Calculated properties

[r²SCAN+U] LiFe2O2(BO3) in P2/m, monoclinic: calculated density = 4.12 g/cm3, decomposition energy (negative if stable) = 41 meV/atom
[DFT-r2SCAN] SiO2 in I4/mmm: calculated density = 1.55 g/cm3, decomposition energy (negative if stable) = 20 meV/atom, cohesive energy = 6.45 eV/atom [experiment: SiO2 (phase not stated): cohesive energy 6.25 eV per atom (from heats of formation and atomization); SiO2 (α-tridymite): density 2.27 g/cm³ (298 K)]
[DFT-PBE] SrHo5IO12 in P1, triclinic: calculated density = 7.55 g/cm3, decomposition energy (negative if stable) = -32 meV/atom
[DFT-r2SCAN] RuSi4P4 in Cc, monoclinic: calculated density = 3.69 g/cm3, decomposition energy (negative if stable) = 49 meV/atom, cohesive energy = 4.64 eV/atom
[r²SCAN+U+rVV10] FeNbI6 in C2, monoclinic: calculated density = 5.23 g/cm3
[r²SCAN+rVV10] Cs2NiO3 in C2/m, monoclinic: calculated density = 4.86 g/cm3, cohesive energy = 3.80 eV/atom
[DFT-PBE] CsTl2PbCl5 in Cc, monoclinic, spin-unpolarized: calculated density = 4.52 g/cm3, cohesive energy = 2.94 eV/atom
[DFT-r2SCAN] Cs2ZrF6 in P63mc: calculated density = 4.22 g/cm3, decomposition energy (negative if stable) = 14 meV/atom, cohesive energy = 5.05 eV/atom
[r²SCAN+rVV10] Mn2TiO6 in P1, triclinic: calculated density = 4.68 g/cm3, decomposition energy (negative if stable) = 40 meV/atom, cohesive energy = 5.68 eV/atom
[DFT-r2SCAN] ZrMnAs2 in I-42d, tetragonal: calculated density = 4.68 g/cm3, decomposition energy (negative if stable) = 365 meV/atom, cohesive energy = 4.19 eV/atom
[r²SCAN+D4] CNSeI in P21, monoclinic: calculated density = 3.56 g/cm3, decomposition energy (negative if stable) = 494 meV/atom
[DFT-r2SCAN] Th3UO8 in R-3m: calculated density = 10.21 g/cm3, decomposition energy (negative if stable) = 7 meV/atom, cohesive energy = 7.89 eV/atom